Q: What does rVV10 give for C6H4ClNO2 (space group P1)?
A: The lowest optical phonon at the zone centre (negative if imaginary) is 67.97 cm⁻¹.